HISS predicts that hexagonal HCoOCl(11-20) surface (P6_3mc) (6.6 Å thick film) has a CBM depth below vacuum of 3.21 eV.
WC predicts that tetragonal Pb3SnSe3Te(110) surface (P4mm) (9.4 Å thick film) has a CBM depth below vacuum of 3.79 eV.
HSE06 hybrid DFT gives the (110) surface of CdSnSb2 (I-42d) (4.6 Å film) a CBM depth below vacuum of 4.11 eV.
HSE06 hybrid DFT gives the (110) surface of Fr2KAlCl6 (Fm-3m) (11.2 Å film) a CBM depth below vacuum of 2.04 eV.
r2SCAN meta-GGA gives wurtzite CdO(11-20) surface (P6_3mc) (9.1 Å thick film) a CBM depth below vacuum of 5.19 eV.
DFT-LDA predicts that monoclinic Ca2Ni3O8(110) surface (C2/m) (5.0 Å thick film) has a CBM depth below vacuum of 5.13 eV.
DFT (PBEsol) gives orthorhombic Cd4HgSSe4(100) surface (Imm2) (8.6 Å thick film) a CBM depth below vacuum of 4.50 eV.
DFT-LDA gives a nanosheet of monoclinic Mo3S3SeTe2 (Cm) (2L) (remark: doubtful) a CBM depth below vacuum of 3.78 eV.
HSE06 hybrid DFT gives orthorhombic Rb2PdO2(010) surface (Cmc2_1) (16.8 Å thick film) a CBM depth below vacuum of 1.35 eV.
r2SCAN meta-GGA gives monoclinic AgBS2(001) surface (C2/c) (6.9 Å thick film) a CBM depth below vacuum of 3.85 eV.
DFT (PBEsol) gives orthorhombic In3Ga2PSb4(100) surface (Imm2) (4.4 Å thick film) a CBM depth below vacuum of 3.97 eV.
HISS+SOC gives the (100) surface of TlCu3Se2 (C2/m) (13.8 Å film) a CBM depth below vacuum of 3.55 eV.
r2SCAN meta-GGA gives trigonal Ca2Au2AsSb(11-20) surface (P3m1) (4.5 Å thick film) a CBM depth below vacuum of 3.04 eV.
HSE06 hybrid DFT gives monoclinic Tl2Se3(010) surface (C2/c) (12.6 Å thick film) a CBM depth below vacuum of 3.67 eV.
DFT (PBEsol) predicts that monoclinic InAlSe2(010) surface (Cc) (8.7 Å thick film) has a CBM depth below vacuum of 3.32 eV.
N12 gives monoclinic Sc2CrF8(110) surface (C2/m) (10.2 Å thick film) a CBM depth below vacuum of 4.75 eV.